{"compound": "gaseous tetrakis(ethylmethylamido)tin (Sn(NEtMe)4)", "system": "C atom (bonded to 2 H, N and C; one of 4 alike), free molecule", "method": "HSE06 ΔSCF on r²SCAN+rVV10 geometries", "C 1s binding energy (referenced to the vacuum level, calibrated to one measured line) [eV]": 290.83, "C 1s binding energy shift relative to C bonded to 4 H in gas-phase CH4 [eV]": -0.01}
{"compound": "hydroxylated α-cristobalite SiO2(101) (single silanols, 4.9 OH/nm²)", "system": "C atom (in a molecule with no bond to the surface; bonded to 2 H and 2 C; one of 2 alike) of intact adsorbed trimethyl(pyrrolidino)silane, adsorption density 0.61 nm⁻²", "method": "HSE06 ΔSCF on r²SCAN+rVV10 geometries", "remark": "its lab check passed, but had no case like this", "carbon 1s ionisation energy referred to the adsorbate-free surface's vacuum level after calibration against a single measured line [eV]": 290.40}
{"compound": "bare α-Al2O3 (0001) substrate", "system": "C atom (bonded to 2 H, O and C; one of 4 alike) of intact adsorbed Si(OEt)4, adsorption density 0.73 nm⁻²", "method": "PBEsol ΔSCF on r²SCAN+rVV10 geometries", "remark": "its lab check passed, but had no case like this", "carbon 1s ionisation energy referred to the adsorbate-free surface's vacuum level after calibration against a single measured line [eV]": 292.05}
{"compound": "bare CoSi2(111) slab whose topmost trilayer is Si–Co–Si", "system": "C atom (in C4CoO4; bonded to O and Co; C-O 1.14 Å, C-Co 1.79 Å; one of 2 alike) of reacted Co2(CO)8 (split into 2 × C4CoO4 (on Co and Si)), adsorption density 0.91 nm⁻²", "method": "r²SCAN ΔSCF on r²SCAN+rVV10 geometries", "remark": "its lab check passed, but had no case like this; other products may be lower", "carbon 1s electron binding energy below the Fermi level after calibration against a single experimental peak [eV]": 286.14}